{"compound": "polar orthorhombic (Pca21) Hf0.5Zr0.5O2 with Ba on 3.12% of the cation sites and compensating vacancies on 1.56% of the O sites", "system": "(111) film at +2% biaxial strain, one quasi-random Zr16Hf15BaO63 cell", "method": "r2SCAN+rVV10", "average anion off-centering along the polar direction, relative to the fluorite sites [Å]": 0.267}